Simulation summary

We ran r²SCAN+D3(BJ) on W4SeTe7 (Pm) (+1.5% biaxial strain in the (001) plane) and found that its distance from W to its farthest first-shell neighbor is 2.918 angstrom and its strain perpendicular to the (001) plane is -1.783 %.